Simulation summary

Task: estimate the r2SCAN meta-GGA result for N at the As position (NAs) in cubic BAs in F-43m (-1 charge state, spin 1/2, N relaxed off-center).
Answer: distance of the nitrogen atom from its nominal lattice position 0.50 Å

Q: What does r2SCAN meta-GGA give for N at the O position (NO) in β-Ga2O3 (threefold-coordinated O site (two tetrahedral Ga neighbors), +1 charge state, N relaxed off-site)?
A: The distance of the nitrogen atom from its nominal lattice position is 0.58 Å.

Q: What does r2SCAN meta-GGA give for N at the O position (NO) in corundum (Al2O3) (relaxed off-site N, interstitial–vacancy-like configuration, defect charge +5)?
A: The distance of the nitrogen atom from its nominal lattice position is 1.49 Å.